DFT results

Crystal, System, Method, Remark, Binding energy (positive if bound) relative to a free N atom (charge +2 before and after) [eV], Binding energy (positive if bound) relative to a free N atom (Fermi level at the VBM of amorphous InGaZnO4) [eV], Binding energy (positive if bound) relative to a free N atom (Fermi level at mid-gap of amorphous InGaZnO4) [eV]
defect complex of an oxygen vacancy and an added nitrogen atom near the a-SiO2/a-InGaZnO4 heterointerface (model 2), "a-InGaZnO4 side of interface 1, d = 0.5 Å", HISS, one site in one model; includes a wider rearrangement of the stack; a lower structure may be missing; not checked against measurements, 0.74, 2.04, 1.55